| formula | symmetry | case | method | remark | result | measured |
|---|---|---|---|---|---|---|
| HfV3C4 | R-3m | neutral Hf-on-V antisite (site 2 of 2), 32-atom cell | MS-PBEl | - | N(E) within ~0.4 eV of EF 0.419 states/eV per atom | - |
| Ni3RuSi8 | Fmmm, #69 | neutral interstitial Ni (Ni(i)), supercell of 24 atoms | MS-PBEl | - | N(E) within ~0.4 eV of EF 0.221 states/eV per atom | - |
| Heusler MnCo2Si | Fm-3m | - | AM05 | - | N(E) within ~0.4 eV of EF 0.411 states/eV per atom; spin polarization ratio near the Fermi energy 54.54 %; maximum spin magnetic moment on a single atom 2.930 μB | ordered moment = 3.57 μB (Heusler, for Mn) |
| CoRu5Sc6 | Immm, #71 | neutral missing Sc atom (V(Sc)) (next to 2 Co and 6 Ru), supercell of 24 atoms | GGA-PBEsol | - | N(E) within ~0.4 eV of EF 1.041 states/eV per atom | - |
| Sr2Ni4SiGe | P21/m | - | r²SCAN | - | N(E) within ~0.4 eV of EF 0.462 states/eV per atom | - |
| Zn5Ag2Ir | C2/m, #12 | neutral N interstitial (N(i)), supercell of 32 atoms | r2SCAN+SOC | - | N(E) within ~0.4 eV of EF 0.267 states/eV per atom | - |
| Ta2Ni3Zn | P63/mmc | - | r²SCAN | - | N(E) within ~0.4 eV of EF 1.026 states/eV per atom | - |
| cubic perovskite BaMoO3 | Pm-3m | Hf substituting for Mo, 1 in 8 | HSEsol | - | N(E) within ~0.4 eV of EF 0.234 states/eV per atom | - |
| Cu9Zr2Y | R-3m, #166 | neutral Y antisite on the Zr site (Y(Zr)), supercell of 36 atoms | MS0 | - | N(E) within ~0.4 eV of EF 0.664 states/eV per atom | - |
| Ga3Pd4Ca2Sb | P-4m2, #115 | - | r2SCAN+SOC | - | N(E) within ~0.4 eV of EF 0.430 states/eV per atom | - |
| Ta3Nb3W2C4 | P3m1 | neutral C vacancy (next to 6 Ta), 48-atom cell | HSE06 | - | N(E) within ~0.4 eV of EF 0.318 states/eV per atom | - |
| Cu5O8 | F-43m | - | PBEsol+SOC | - | N(E) within ~0.4 eV of EF 0.766 states/eV per atom; maximum spin magnetic moment on a single atom 0.498 μB; magnitude of the largest atomic orbital magnetic moment 0.040 μB | - |
| Zr3S3Se2Te | P3m1, #156 | P atom occupying a Se lattice site (P(Se)) (site 2 of 2), 7.14% P doping | TM | - | N(E) within ~0.4 eV of EF 0.221 states/eV per atom | - |
| Sc3Ni8In | R3m | neutral Ni-on-Sc antisite (next to 12 Ni and 4 Sc), 36-atom cell | r2SCAN+rVV10 | doubtful: the average over energy may be far from the value at the Fermi level itself, and can even change the other way | N(E) within ~0.4 eV of EF 0.811 states/eV per atom | - |
| W3TaSe6Te2 | P-6m2, #187 | neutral missing Te atom (V(Te)), supercell of 36 atoms | r2SCAN+SOC | - | N(E) within ~0.4 eV of EF 0.213 states/eV per atom | - |
| TiMo5PtAl | Pmm2 | neutral Mo-on-Pt antisite, 32-atom cell | r2SCAN+SOC | - | N(E) within ~0.4 eV of EF 0.854 states/eV per atom | - |